freestanding (201)-oriented antipolar Pbca HfO2 thin film with a thickness of 8 cation layers, hkl relative to a 10.0 Å × 5.2 Å × 5.0 Å cell, unpassivated; one-shot HSE06 on r2SCAN+rVV10 orbitals and geometries (remark: this method missed its lab check; the k-mesh can miss a band edge); ionisation energy (from the bulk band edge, mean of both faces): 7.28 eV